crystal  symmetry  method  magnetic moment [μB/atom]
monoclinic PtFe4Ni3  No. 5  r2SCAN meta-GGA  1.78